Simulation summary

| Compound | Space group | Case | lab value | Theory | Remark | Result |
|---|---|---|---|---|---|---|
| Sr$_{2}$TaO$_{4}$ | I4/mmm | - | - | r²SCAN+rVV10 | - | minimum principal-axis plasma energy ħω_p,min 0.68 eV; solar absorptance of a flat surface 63 %; −ε′/ε″ (633 nm) 0.00; power reflection coefficient at 633 nm 26 % |
| La6TeO12 | R-3 | - | - | DFT (r2SCAN) | - | formation energy per atom -3.3 eV/atom |
| Cs$_{3}$BaSbTe | P$\bar{6}$m2 | - | - | r²SCAN+rVV10 | - | magnetization M 0.0 μB per atom |
| KSrCo$_{2}$O$_{4}$ | I$\bar{4}$ | - | - | r²SCAN+U | - | minimum zone-centre optical phonon frequency over the two magnetic orderings 99 cm-1; Γ-point spin-phonon shift 19 cm-1 |
| Ba2Tl3Sn | P3m1 | - | - | phonons alone in r²SCAN, at 300 K | - | r2SCAN electron mean free path at 300 K 2.4 nm |
| PdAs$_{2}$ (palladium diarsenide) | Pa$\bar{3}$ | - | density 7.935 g/cm³ (pyrite, 298 K) | DFT (r2SCAN) | - | theoretical density 7.77 g/cm3; energy relative to competing phases -101 meV atom⁻¹; E$_{coh}$ per atom 3.63 eV/atom; N(E$_{F}$) 0.15 per eV per atom |
| KSn$_{2}$SbTe$_{4}$ | R$\bar{3}$m | - | - | r²SCAN+rVV10 | - | formation energy per atom -0.5 eV/atom |
| NaZrReH$_{6}$ | R3m | - | - | DFT (r2SCAN) | - | theoretical density 6.20 g/cm3; energy relative to competing phases 324 meV atom⁻¹; E$_{coh}$ per atom 3.20 eV/atom |
| BaAuSb | P-6m2 | - | - | DFT-PBEsol | - | magnetization M 0.0 μB per atom |
| CsRbSeO$_{4}$ | P3m1 | - | - | DFT (r2SCAN) | - | cell volume per atom 21 A^3/atom |
| InGaTeO6 | P312 | - | - | BEEF-vdW | - | theoretical density 6.28 g/cm3 |
| BaCu$_{2}$O$_{2}$ | I4$_{1}$/amd | - | - | DFT (r2SCAN) | - | hole effective mass in the heaviest direction 4.26 m_e; splitting between the top two valence bands at the VBM 0.15 eV; closest approach in energy of the next band to the lowest conduction band in the vicinity of the CBM 0.65 eV; smallest separation ΔE$_{min}$ to the next band for near-edge hole states 0.07 eV |
| AgCa$_{2}$YS$_{4}$ | Cmmm | - | - | DFT (r2SCAN) | - | cell volume per atom 22 A^3/atom |
| gamma′-tetrairon nitride | - | - | - | DFT (r2SCAN) | - | spin polarization P of the electric current (P < 0 for minority spin) 29 % |
| Ti$_{4}$C$_{3}$N | Cmmm | - | - | DFT (r2SCAN) | - | magnetization M 0.0 μB per atom |
| Cd(N$_{3}$)$_{2}$ (cadmium azide) | R$\bar{3}$m | - | Cd(N3)2 (phase not stated): density 3.24 g/cm³ (orthorhombic) | DFT (r2SCAN) | - | theoretical density 3.32 g/cm3; energy relative to competing phases 601 meV atom⁻¹; E$_{coh}$ per atom 3.67 eV/atom |
| Nb$_{5}$Te$_{4}$ | I4/m | - | - | r²SCAN+rVV10 | - | theoretical density 8.23 g/cm3; energy relative to competing phases 2 meV atom⁻¹; E$_{coh}$ per atom 5.34 eV/atom; N(E$_{F}$) 0.55 per eV per atom |
| Cs$_{2}$OsO$_{4}$ | P2$_{1}$/c | - | - | DFT (r2SCAN) | - | formation energy per atom -1.5 eV/atom |
| Tl$_{2}$SrCl$_{4}$ | Amm2 | - | - | r²SCAN+rVV10 | - | theoretical density 5.11 g/cm3; E$_{coh}$ per atom 3.57 eV/atom |
| CaCoSn$_{3}$ | Pm$\bar{3}$m | - | - | DFT (r2SCAN) | - | magnetization M 0.2 μB per atom |
| cubic perovskite cesium tin fluoride | - | - | - | r²SCAN with independent particles and HSE06's gap | - | independent-particle electronic dielectric constant 3.46; variation of the optical absorption onset with polarisation 0.00 eV; maximum theoretical power conversion efficiency (PCE) of a solar absorber layer 500 nm thick 15.5 %; α at λ = 589 nm 0.00 per μm |
| K$_{3}$RhAs | P4/nmm | wavelength: 633, thickness: 10 | - | PBEsol, for the best-conducting or the mean polarisation | - | energy ħω_pl of the lowest plasma resonance (highest-conductivity or mean polarisation) 4.85 eV |
| ZrTi$_{2}$O$_{6}$ | Imma | - | - | DFT (r2SCAN) | without LO-TO splitting | top zone-centre optical mode 807 cm-1 |
| Ti$_{3}$Sn$_{4}$Ge$_{2}$F$_{24}$ | C2 | - | - | rev-vdW-DF2 | - | cell volume per atom 15 A^3/atom |